{"formula": "trigonal MoPtSe2Te2", "sg": "P-3m1", "xc": "HSE12", "calculated bandgap energy [eV]": 0.00}
{"formula": "trigonal TaNbInGe", "sg": "P-3m1", "xc": "LDA", "remark": "doubtful: it includes the strain energy of another functional's geometry", "formation energy [eV/atom]": 0.10}
{"formula": "orthorhombic Mn5CoIn6", "sg": "Immm", "xc": "PBEsol", "volume per atom [Å^3/atom]": 18.5}
{"formula": "tetragonal Ta3PdIr2", "sg": "P4/mmm", "xc": "PBEsol", "calculated bandgap energy [eV]": 0.00}